formula, space group, system, method, result
orthorhombic WMo2N3, #36, 7.5 GPa, optB88-vdW, density of electronic states g(E) within roughly 0.4 eV on either side of the Fermi level 0.462 states/eV per atom
monoclinic LaTi2SbO6, #8, 4 GPa, DFT-PBEsol, atomic volume 11.9 A^3/atom